DFT results

w-BN [P63mc], -1% uniaxial strain along [0001]; DFT (PBEsol); static dielectric constant κ: 6.8 [experimental value: unstrained BN (hexagonal, P63/mmc): static permittivity 4.15 (ceramic, 298 K, hot-pressed, field parallel to pressing direction, 100 Hz to 100 MHz)]
Al2YLaO6 [P-3m1, trigonal]; DFT (PBE); static dielectric constant κ: 20.5